Calculated properties

With r²SCAN+rVV10, we obtain for the reaction Zr-O + H2S → Zr-SH + H-O of one molecule with one Zr-O bond in ZrO2 (amorphous) (attack at the Zr of one ZrO7 unit, 2.13 Å bond taken as typical, leaving O shared by 3 Zr at 123° and 127° to this bond) (remark: this method missed its lab check on reaction energies; a learned potential made the glass; other bonds change too; the search is unsure in glasses with a metal; the molecule splits at another bond first; the attacked bond doesn't fully break) a free energy of reaction (each gas at 1 bar, 25 °C) of 1.27 eV, a free energy of reaction (each gas at 1 bar, 400 °C) of 1.95 eV and a free energy of reaction (each gas at 1 bar, 900 °C) of 2.82 eV.
Calculations on the reaction Al-O + HBr → Al-Br + H-O of one molecule with one Al-O bond in Al3O3N (amorphous) (at one Al–O bond (1.95 Å) chosen for its low-lying transition state, where the attacked Al has 4 O and 1 N neighbors and the leaving O has 3 Al, at 109° and 138° to the bond) with r²SCAN+rVV10 (remark: this method missed its lab check on reaction energies; a learned potential made the glass; other bonds change too; the search is unsure in glasses with a metal; the molecule falls apart with no barrier) yield a free energy of reaction (each gas at 1 bar, 25 °C) of 1.91 eV, a free energy of reaction (each gas at 1 bar, 400 °C) of 2.52 eV and a free energy of reaction (each gas at 1 bar, 900 °C) of 3.31 eV.